Computed values

Compound & Functional & Remark & Result \\
\hline
In0.5Ga0.5P/In0.0625Al0.5Ga0.4375P on GaAs(001) & HSE06+SOC & - & electron barrier from the first layer into the second -0.208 eV; hole barrier from the first layer into the second 0.128 eV; calculated first layer's gap 1.94 eV; calculated second layer's gap 1.86 eV \\
Pnma YCuS$_{2}$(100)/F-43m InP(110) junction & r²SCAN+rVV10 with HSE06 band edges & - & valence offset (film less substrate) -0.851 eV; conduction offset (film less substrate) 0.418 eV \\
Pm-3m LaCd(100) contact on I-4 ZnIn$_{2}$Te$_{4}$(100) & r²SCAN+rVV10 with HSE06 band edges & this method failed a lab check: a barrier's change between two metals on one substrate & electron barrier 0.790 eV; hole barrier 0.656 eV \\
R-3m TlBiS$_{2}$(10-14)/F-43m InP(100) junction, coincidence cell 4 & r²SCAN+rVV10 with HSE06 band edges & - & valence offset (film less substrate) 0.0843 eV; conduction offset (film less substrate) -0.901 eV \\
I4/mmm Ba$_{2}$SnO$_{4}$(001)/F-43m GaAs(110) junction, coincidence cell 2 & r²SCAN+rVV10 with HSE06 band edges & - & valence offset (film less substrate) -2.53 eV; conduction offset (film less substrate) 0.588 eV \\
R-3m MgAl$_{2}$Se$_{4}$(0001)/R-3m NaErS$_{2}$(0001) junction & r²SCAN+rVV10 with HSE06 band edges & 4f levels left out & valence offset (film less substrate) -1.30 eV; conduction offset (film less substrate) -2.48 eV \\
P4/mmm TiAl(101)/P3$_{1}$21 GaPO$_{4}$(10-12) interface, coincidence cell 2 & r²SCAN+rVV10 & - & shortest distance across 1.97 Å; interface dipole -1.65 eV \\
Pm-3m LaCd(110) on Fm-3m Cu(111), fit 3 & r²SCAN+rVV10 & - & work of separation 2.53 J/m²; shortest distance across 2.62 Å; contact potential -1.75 eV \\
P4$_{2}$/nmc ZrO$_{2}$(100)/P6$_{3}$mc MgTe(11-20) interface, coincidence cell 2 & r²SCAN+rVV10 & - & work of separation 1.05 J/m²; shortest distance across 1.94 Å; interface dipole -2.28 eV \\
Ibam Na$_{3}$AgO$_{2}$(001)/Pm-3m SrTiO$_{3}$(100) interface & r²SCAN+rVV10 & - & work of separation 1.87 J/m²; shortest distance across 2.02 Å; interface dipole -4.20 eV \\
I4/mmm TaNi2(110) on P-6m2 WC(10-11), fit 3 & r²SCAN+rVV10 & - & work of separation 5.00 J/m²; shortest distance across 2.26 Å; contact potential 0.658 eV \\
Pmmn Ag$_{3}$Sn(100)/P6$_{3}$/mmc NiAs(10-11) interface & r²SCAN+rVV10 & - & shortest distance across 2.47 Å; contact potential -0.196 eV \\